DFT results

ZB gallium arsenide, nearest-neighbor Va_As–B_Ga pair, spin state with total moment 0 μB for defect charge +3 and 1 μB for defect charge +2 by DD-r2SCAN (remark: one charge is never the lowest (negative U)) → (3+/2+) thermodynamic transition level above the valence band edge 0.28 eV, (3+/2+) thermodynamic transition level below the conduction band edge 1.07 eV